DFT results

When one impact of a neutral 50 eV Ar atom on rearranged a-Si3N4 + F + NH system (incident at 75° from the normal, on a line that passes 1.95 Å from F 0.4 Å below the top and 1.99 Å from H 0.7 Å above the top, slab at 0 K, depths below the host's highest atom, negative above it) is calculated with r2SCAN molecular dynamics (remark: one trajectory, not a mean; a learned potential made the glass), the depth of the projectile (at 0.8 fs) is -3.24 Å, the depth of the projectile (at 5 fs) is -3.07 Å, the depth of the projectile (at 9.2 fs) is -2.90 Å, the depth of the projectile (at 13.4 fs) is -2.73 Å, the depth of the projectile (at 17.6 fs) is -2.57 Å and the depth of the projectile (at 21.8 fs) is -2.41 Å.